Zr-Os-Ru compound Zr$_8$OsRu (space group P$\bar{1}$), -0.8% [001] uniaxial strain by DFT (r2SCAN) → longest distance from Os to its first shell of neighbours 2.827 Å, mean transverse strain 0.232 %
OsGaO$_4$ (osmium gallium oxide) (space group P2$_1$/c), (100) in-plane biaxial strain of -0.5% by DFT (r2SCAN) → longest distance from Os to its first shell of neighbours 1.980 Å, strain normal to the (100) plane 0.387 %